Computed values

When an In atom (bonded to 4 O and 1 H; to 5 O without the defect; 1.75 Å from the defect) at interstitial H (charge -1; as H on metal; nearest metals Zn at 1.7 Å, In at 1.8 Å, In at 2.8 Å, In at 2.8 Å and Ga at 3.4 Å) in In-Ga-Zn oxide (amorphous, 3:1:2 metal atomic ratio) is calculated with LAK on r²SCAN geometries (remark: such values missed their lab check, which had only other elements; a learned potential made the glass; usually not the lowest form at this charge), the ¹¹⁵In NQCC (C_Q) is -291 MHz.
When N_O near the a-Al<sub>2</sub>O<sub>3</sub>/a-InGaZnO<sub>4</sub> interface (0.6 Å deep in the a-InGaZnO<sub>4</sub> layer measured from interface 2, bonded to 1 Al, 1 Ga and 1 In) is calculated with DFT-HSE06 (remark: one site in one model; its depth differs with its charge), the total spin magnetization in charge state +4 is 1 μB, the N–O bond length, the shortest bond of the N atom, in charge state +4 is 1.301 Å, the q<sub>IAO</sub>(N), charge state +4 is 0.11 e and the largest atomic Hirshfeld spin population, on N, charge state +4 is 0.56 μB.
We ran ωB97X-D3(BJ) on the homogeneous gas reaction in which NiCl<sub>2</sub> and GeH<sub>4</sub> swap ligands to yield NiHCl and GeH<sub>3</sub>Cl and found that its ΔS<sub>r</sub>(T = 298 K, P = 1 bar) is 30.4 J/(mol K) and its zero-point energy correction to the reaction enthalpy is -3.6 kJ/mol.
When a Ga–Li defect pair (Ga<sub>Si</sub>–Li<sub>i</sub>) in low quartz (SiO<sub>2</sub>) (charge -1, spin 1/2, about C1 symmetry, nucleus: O with 2 Si at 1.60 to 1.61 Å, 3.35 Å from the atom with the most spin) is calculated with PBEsol on HSE06 geometries (remark: this charge is never the stable one), the isotropic ¹⁷O hyperfine constant A<sub>iso</sub> is -35.5 MHz, the anisotropic ¹⁷O hyperfine coupling constant b (A∥ = a + 2b) is -1.49 MHz, the nuclear quadrupole coupling constant of ¹⁷O is -5.33 MHz and the ∫(ρ↑ − ρ↓) dV over the atom's Voronoi cell is 0.045 electrons.
When Fe5/MoS<sub>2</sub> monolayer, freestanding, with 1 in 16 top S atoms vacant (lowest in energy among the flat-lying isomers) is calculated with r²SCAN+rVV10 (remark: the flat form isn't level), the shortest Fe-Fe internuclear distance in the cluster is 2.28 Å, the nearest-neighbour distance to surface S is 2.15 Å, the cluster charge by Bader (QTAIM) partitioning is 1.84 e, the total Hirshfeld spin moment of the cluster is 15.0 μB and the adhesion energy of the cluster to the support, without cluster relaxation energy (positive = attractive) is 6.81 eV.
When Ag_3 cluster on the clean RuAl(110) surface (lowest-energy structure found, unreacted with the surface) is calculated with RPBE (remark: the same calculation in r2SCAN+rVV10 missed its lab check), the cluster binding energy per atom vs. separated adatoms on the surface (positive = bound) is 0.08 eV, the detachment energy of one atom to an isolated adatom is 0.08 eV, the formation energy per atom relative to the bulk metal is -0.06 eV and the average binding energy per atom of the supported cluster, free-atom reference (positive = bound) is 2.08 eV.
We ran LAK on r²SCAN geometries on an In atom (bonded to 5 O; to 6 O without the defect; 3.91 Å from the defect) at interstitial H (charge +1; as a hydroxyl; nearest metals In at 2.5 Å, In at 2.6 Å, In at 2.7 Å, Ga at 2.8 Å and Ga at 2.8 Å) in amorphous In-Ga oxide (In:Ga = 1:1) (remark: such values missed their lab check, which had only other elements; a learned potential made the glass; includes a lasting rearrangement of the glass) and found that its ¹¹⁵In NQCC (C_Q) is 310 MHz.
When C11b WSi<sub>2</sub> with Co substituted on Si sites at the (114)[1-10] symmetric tilt grain boundary (A = 0.82 nm² per solute) is calculated with DFT-PBEsol (remark: not checked against measurements; the fracture surfaces are metastable), the effect of solute on work of separation, per solute atom, Rice-Wang (positive = cohesion-enhancing, negative = embrittling), ground-state solute site on either fracture surface is 1.66 eV.
When the abstraction IrH(PF<sub>3</sub>)<sub>4</sub>(g) + H(g) → Ir(PF<sub>3</sub>)<sub>4</sub>(g) + H<sub>2</sub>(g) is calculated with ωB97M-V//ωB97X-D3(BJ), the Eckart transmission coefficient for the highest-energy transition state at 100 °C is 1.2, the Eckart transmission coefficient for the highest-energy transition state at 200 °C is 1.1, the Eckart transmission coefficient for the highest-energy transition state at 300 °C is 1.1 and the Eckart transmission coefficient for the highest-energy transition state at 400 °C is 1.1.
We ran r²SCAN+rVV10 on a loss peak (mostly the symmetric C-H stretch of CH3 bonded to C) in the infrared difference spectrum (after less before, reacting groups only, field normal to the surface, 20 cm-1 line width) of the step O-H* + O-SiH2(NEt2)* → (O)2SiH2* + HNEt2 (earlier: SiH2(NEt2)2 binds at O-H and loses NEt2 as HNEt2) on amorphous InGaZnO<sub>4</sub> surface with 6.9 OH groups per nm² (1.2 nm² supercell) (remark: such values missed their lab check in r2SCAN+rVV10; one small patch, and a learned potential made the glass; the product may have lower forms) and found that its ν̃_harm is 3019 cm⁻¹.
We ran DFT-r2SCAN on an O atom (bonded to 2 In and 2 Zn; 3.10 Å from the defect) at interstitial H (charge -1; as a hydroxyl; nearest metals Zn at 2.3 Å, Zn at 2.4 Å, Zn at 2.5 Å, Zn at 2.6 Å and In at 2.8 Å) in amorphous In-Ga-Zn oxide (In:Ga:Zn = 2:1:3) (remark: not checked against measurements; a learned potential made the glass; metals trap two of the electrons, and in HSE06 such forms are almost never as stable as charge +1; includes a lasting rearrangement of the glass; without the cell's charged background, about 0.2 eV higher per unit of positive charge; with the core hole its sign may differ) and found that its initial-state O 1s core-level shift (CLS) from the mean O binding energy in the defect-free film is -0.14 eV and its O 1s binding energy shift without final-state effects, relative to the same atom in the absence of the defect is -0.24 eV.
We ran B3LYP-D4/C-PCM on the intermediate in the aqueous cleavage of the W-N bond of WO2(OH)-NHWO2OH (a cluster model of the oxidised surface of a nitride of W) by H2O2 (keeping its O-O bond) (3 further explicit waters, etchant at 1 mol/L, a path on which the metal first binds the new group; at this point: with the bond whole and a new group other than water on the metal) and found that its W–N_LG distance (LG: leaving group) is 2.401 Å.